DFT results

crystal	case	theory	remark	result
a bilayer of SnSSe (S-Sn-Se from the bottom) on HfSe2 in AbC AbC stacking	sites lettered from the bottom, anions in capitals, strained to a common lattice	DFT (LDA)	not checked against measurements; rough, as the gap is nearly or fully closed	spacing of the atomic planes bounding the van der Waals gap 2.757 angstrom; electrostatic potential of the top vacuum region relative to the bottom one 137.7 mV; interlayer shear mode of rigid layers 19.6 cm⁻¹; layer-breathing mode (LBM) frequency for rigid layers 32.4 cm⁻¹
monolayer GaSe-type InS on a polar monolayer of α-In2Se3-type In2S3	1×1 on 1×1 cells, the polar layer strained to fit, the polar layer's dipole away from GaSe-type InS, which lies on its sixfold side	optB86b-vdW	not checked against measurements	spacing of the atomic planes bounding the van der Waals gap 2.860 angstrom; electrostatic potential difference (top vacuum minus bottom vacuum) -1.347 V
a bilayer of WSiGeN4 (N-Si-N-W-N-Ge-N from the bottom) on WSiGeN4 (N-Ge-N-W-N-Si-N from the bottom) in AbBcBbA BcCaCcB stacking	sites lettered from the bottom, anions in capitals	optB86b-vdW	not checked against measurements	spacing of the atomic planes bounding the van der Waals gap 2.981 angstrom; electrostatic potential of the top vacuum region relative to the bottom one 170.6 mV; interlayer shear mode of rigid layers 14.8 cm⁻¹; layer-breathing mode (LBM) frequency for rigid layers 25.9 cm⁻¹; site-averaged interlayer electrostatic potential difference φ_upper − φ_lower 167.1 mV
SnSSe (S-Sn-Se from the bottom) on ZrSe2 bilayer in AbC AbC stacking	stacking sequence read from the bottom up, capital letters denote anions, lattice-matched by strain	DFT (LDA)	not checked against measurements; rough, as the gap is nearly or fully closed	spacing of the atomic planes bounding the van der Waals gap 2.708 angstrom; electrostatic potential of the top vacuum region relative to the bottom one 148.3 mV; interlayer shear mode of rigid layers 21.7 cm⁻¹; layer-breathing mode (LBM) frequency for rigid layers 35.9 cm⁻¹
bilayer of GaSe-type Ga2SSe (Se-Ga-Ga-S from the bottom) on HfS2 in AbC AbbA stacking	stacking sequence read from the bottom up, capital letters denote anions, lattice-matched by strain	rev-vdW-DF2	not checked against measurements; sensitive to the choice of valence shells	spacing of the atomic planes bounding the van der Waals gap 3.077 angstrom
bilayer of PtSSe (S-Pt-Se from the bottom) in AbC AcB stacking	stacking listed bottom to top, anions in uppercase	DFT (LDA)	not checked against measurements	spacing of the atomic planes bounding the van der Waals gap 2.659 angstrom; electrostatic potential of the top vacuum region relative to the bottom one 1214.4 mV; interlayer shear mode of rigid layers 20.2 cm⁻¹; layer-breathing mode (LBM) frequency for rigid layers 31.9 cm⁻¹
a bilayer of MoSiGeN4 (N-Si-N-Mo-N-Ge-N from the bottom) on MoSiGeN4 (N-Ge-N-Mo-N-Si-N from the bottom) in AbBcBbA BcCaCcB stacking	sites lettered from the bottom, anions in capitals	rev-vdW-DF2	not checked against measurements	spacing of the atomic planes bounding the van der Waals gap 2.989 angstrom; electrostatic potential of the top vacuum region relative to the bottom one 164.6 mV; interlayer shear mode of rigid layers 16.9 cm⁻¹; layer-breathing mode (LBM) frequency for rigid layers 29.6 cm⁻¹; site-averaged interlayer electrostatic potential difference φ_upper − φ_lower 161.3 mV
HfSSe (Se-Hf-S from the bottom) on HfS2 bilayer in AbC AbC stacking	stacking sequence read from the bottom up, capital letters denote anions, lattice-matched by strain	optB86b-vdW	not checked against measurements; sensitive to the choice of valence shells	spacing of the atomic planes bounding the van der Waals gap 2.996 angstrom